Formula; Symmetry; System; Method; Remark; Result
NaRhSe2; No. 166; (11-20) surface plane, d_slab = 9.4 Å; r²SCAN; -; electron affinity χ 4.37 eV
Ni3Si4; No. 12; -; GGA-PBEsol; -; near-Fermi-level density of states (DOS, window half-width ≈ 0.2 eV) 0.329 states/eV per atom
TaIr; Pmma; Mo substituting for Ir (site 2 of 2), 1 in 12; r²SCAN; doubtful: the cell, or its vacuum, may be too small for this result; ΔE_sub 1.49 eV
YNi3Cu2; No. 191; Au incorporated on the Cu sublattice, substitution level 1/12; HSE; -; ΔE_sub -0.19 eV
RbErO2; No. 166; (11-20) surface plane, d_slab = 3.4 Å; GGA-PBEsol; -; "average nearest-neighbor distance 2.258 Å; distance between the top and bottom atomic planes of the slab 2.245 Å; shortest nearest-neighbor distance 2.074 Å"
LaFeAl2O6; No. 146; neutral Fe-on-Al antisite (site 2 of 2), 40-atom host supercell, chemical potentials taken from the elemental phases; r²SCAN+rVV10; not the ground state; defect formation enthalpy ΔHf 4.46 eV
In7NP6; No. 8; Si incorporated on the In sublattice (site 3 of 7), substitution level 1/21; DFT-LDA; doubtful: it includes the strain energy of another functional's geometry; ΔE_sub 0.37 eV
CaGe2O5; Pbam; Cr substituting for Ge (6-fold site), 1 in 8; RS-DDH; -; "calculated max. energy gap near EF 3.626 eV; calculated E_LUMO − E_HOMO 3.626 eV; total magnetic moment per cell 2 μ_B; largest atomic spin magnetic moment 1.791 μ_B"